First-principles data

Compound & Case & Method & Remark & Energy of mixing from In2SeS and Ga2SeS as such sheets [meV/atom] \\
\hline
Ga₅InSe₃S₃ & 2D slab & PBEsol+D3(BJ) & doubtful: it includes the strain energy of another functional's geometry & 9.073 \\